First-principles data

Formula & Case & Method & Lowest zone-center optical phonon frequency (negative if imaginary) [1/cm] \\
\hline
2H-NbS$_{2}$ & under biaxial strain of +2.4% in the (0001) plane & rVV10 & 32.64 \\